DFT results

Formula & Space group & Method & Remark & Theoretical bandgap [eV] \\
\hline
LuSc2Pd4Si4 & Immm & r2SCAN meta-GGA & - & 0.00 \\
orthorhombic BaTm$_2$Se$_4$ & Pnma & HSE06 hybrid DFT & 4f levels left out & 2.10 \\
rhombohedral SrBi$_2$SnS$_6$ & R3 & HSE06 hybrid DFT & - & 1.73 \\
CaMgRu2Ge2 & P4mm & HSE06 hybrid DFT & - & 0.00 \\
rhombohedral MgFe$_3$C & R$\bar{3}$m & HSE06 hybrid DFT & - & 0.00 \\
C4H6O7Sr & P21 & HSE06 hybrid DFT & - & 6.52 \\
orthorhombic CoIr$_3$Si$_2$ & Pmc2$_1$ & HSE06 hybrid DFT & - & 0.00 \\
trigonal Tl$_2$Y$_2$Te$_3$Se & P3m1 & r2SCAN+rVV10 & - & 1.02 \\
tetragonal Na$_2$RaP$_2$ & I4/mmm & r2SCAN+rVV10 & - & 0.55 \\
cubic LiEuIrH$_6$ & F$\bar{4}$3m & HSE06 hybrid DFT & - & 1.62 \\
triclinic C$_{22}$H$_{34}$N$_2$Ni$_2$O$_{20}$ & P$\bar{1}$ & HSE06 hybrid DFT & - & 4.50 \\
tetragonal Y$_2$AuSi$_2$ & P4/mbm & r2SCAN meta-GGA & - & 0.00 \\